Computed values

r²SCAN+U run on Mo4SrO12 [Im-3m, cubic] finished: reflectivity (450 nm) = 24 %, reflectivity (550 nm) = 11 %, reflectivity (633 nm) = 3 %, reflectivity (650 nm) = 1 %
DFT-r2SCAN run on Pt3Ge2Si2 [C2/m, monoclinic] finished: bulk modulus B0 = 157 GPa